With HSEsol, we obtain for a neutral Al vacancy (site 3 of 6) in Ru3CuAl6 [Amm2] (30-atom cell) a density of states within about 0.4 eV of the Fermi level of 0.272 states/eV per atom.
Calculations on MgMnSn4 [Fmmm] with DFT-HSE06 yield a density of states within about 0.4 eV of the Fermi level of 0.381 states/eV per atom and a largest spin moment on one atom of 3.813 μB.
Calculations on a neutral S_{Cu} center in BaCu3S3 [R-3] (28-atom cell) with DFT-HSE06 yield a density of states within about 0.4 eV of the Fermi level of 0.426 states/eV per atom.
With mTASK, we obtain for YPdZn4 [F-43m] a density of states within about 0.4 eV of the Fermi level of 0.469 states/eV per atom.
With DFT-PBEsol, we obtain for a neutral V_{Sr} center (14-fold site) in Sr5InGa5 [P-6m2] (33-atom cell) a density of states within about 0.4 eV of the Fermi level of 0.607 states/eV per atom.
With DFT-r2SCAN, we obtain for a neutral Ga vacancy in La5Pd2Ga [Fmmm] (32-atom cell) (remark: doubtful: the average over energy may be far from the value at the Fermi level itself, and can even change the other way) a density of states within about 0.4 eV of the Fermi level of 1.079 states/eV per atom.
With DFT-HSE06, we obtain for a neutral Au vacancy in Sc3Au2CuZn3 [P31m] (27-atom cell) a density of states within about 0.4 eV of the Fermi level of 0.494 states/eV per atom.
Calculations on Nb substituting for In in L12 Pt3In [Pm-3m] (1 in 8) with rMS-RPBEl yield a density of states within about 0.4 eV of the Fermi level of 0.580 states/eV per atom.
With DFT-PBEsol, we obtain for Sr2Ga3 [Cmcm] a density of states within about 0.4 eV of the Fermi level of 0.603 states/eV per atom, a shear modulus (Hill average) of 27.57 GPa, a Young's modulus (Hill average) of 67.05 GPa, a Poisson's ratio (Hill average) of 0.216, a longitudinal speed of sound in a polycrystal of 4.017 km/s and a transverse speed of sound in a polycrystal of 2.417 km/s.
With DFT-r2SCAN, we obtain for a Cd_{Ga} center in Fe6IrGa [R-3m] (1 in 4) a density of states within about 0.4 eV of the Fermi level of 0.484 states/eV per atom, a spin polarisation near the Fermi level of -24.43 %, a net spin moment of the cell of 67.83 μB and a largest spin moment on one atom of 2.921 μB.
With r2SCAN+SOC, we obtain for delta-Pd2Al3 [P-3m1] a density of states within about 0.4 eV of the Fermi level of 0.220 states/eV per atom.
With DFT-HSE06, we obtain for WNi9Sn2 [P4/mmm] a density of states within about 0.4 eV of the Fermi level of 0.556 states/eV per atom.
Calculations on a Bi_{Ge} center (site 1 of 3) in ordered Zr0.5Ti0.5NiGe2 [P4mm] (1 in 16) with DFT-PBEsol yield a density of states within about 0.4 eV of the Fermi level of 0.674 states/eV per atom.
Calculations on a neutral Ba vacancy in BaZnGa2Al [I-4m2] (25-atom cell) with DFT-r2SCAN yield a density of states within about 0.4 eV of the Fermi level of 0.363 states/eV per atom.
With HISS, we obtain for Mg6Pd2Zn [P-3m1] a density of states within about 0.4 eV of the Fermi level of 0.246 states/eV per atom.
Calculations on MgCr5Se8 [I-4m2] with DFT (LDA) yield a density of states within about 0.4 eV of the Fermi level of 0.313 states/eV per atom, a spin polarisation near the Fermi level of 97.69 % and a largest spin moment on one atom of 3.567 μB.